First-principles data

Formula	Symmetry	Case	Theory	Result
Co₆Ti₅Sc	Immm, #71	neutral Sc-on-Co antisite defect (Sc_Co) (next to 6 Co, 1 Sc and 7 Ti), 24 atoms per supercell, pure elements as reference	PBEsol	E_form 2.30 eV
Al₃Rh₄Ti	P4/mmm, #123	neutral Al vacancy defect (Vac_Al) (site 3 of 3), cell size N_atoms = 32	r2SCAN	avg. 1NN radial relaxation around the defect (+ outward, − inward) 0.028 Å; largest host-atom relaxation distance 0.065 Å
AuBa₂O₂Cl	R3̄m, #166	I replacing Cl (I_Cl), substitution level 1/7	MACE-MPA-0 (machine-learned potential)	ΔE_sub 1.23 eV
ZnSe₂	Fm3̄m, #225	-	WC	computed band gap Eg 0.00 eV